Simulation summary

## amorphous InGaZnO4 with a low mass density of 5.53 g cm⁻³, O atom (bonded to 2 Ga; 3.35 Å from the defect) at an O vacancy with one H 4.3 Å away (charge +1; as H on metal; the missing O was bonded to 3 Ga and 1 Zn; the metals nearest to the vacant site are Ga at 2.1 Å, Zn at 2.2 Å, Ga at 2.4 Å, Ga at 2.5 Å and Ga at 3.1 Å)
DFT-r2SCAN results
remark: not checked against measurements; a learned potential made the glass; the structure isn't a minimum in HSE06; without the cell's charged background, about 0.2 eV higher per unit of positive charge; with the core hole its sign may differ
O 1s BE shift (initial state only) vs. mean O BE of the defect-free film: -0.58 eV
initial-state chemical shift of the O 1s XPS binding energy from the same atom's defect-free value: 0.15 eV

## amorphous Ga-Zn oxide (Ga:Zn = 5:1), O atom (neighbours Ga at 1.91 Å (which has 5 O), Zn at 1.92 Å (5 O), Ga at 2.07 Å (5 O), Zn at 2.13 Å (5 O); 3.68 Å from the defect) at an O vacancy (charge 0; the missing O was bonded to 3 Ga; nearest metals Ga at 1.6 Å, Ga at 1.7 Å, Ga at 2.1 Å, Zn at 2.8 Å and Ga at 3.0 Å)
DFT-r2SCAN results
remark: not checked against measurements; a learned potential made the glass; with the core hole its sign may differ
O 1s BE shift (initial state only) vs. mean O BE of the defect-free film: -1.01 eV
initial-state chemical shift of the O 1s XPS binding energy from the same atom's defect-free value: -0.38 eV